At the PBEsol ΔSCF on r²SCAN+rVV10 geometries level, a surface Ti atom (bonded to 8 Si, and to O of the adsorbate; 0.1 Å above the adsorbate-free surface's top heavy atom; one of 2 alike) beside intact adsorbed Ti(OiPr)4 on bare C54-phase TiSi2(001) (areal coverage of 0.64 per square nanometer) (remark: its lab check passed, but had no case like this; the thin slab distorts; the surface is metastable, as it has a lower form) shows a core-level Ti 2p3/2 binding-energy shift (relative to the substrate's own line) of 0.83 eV.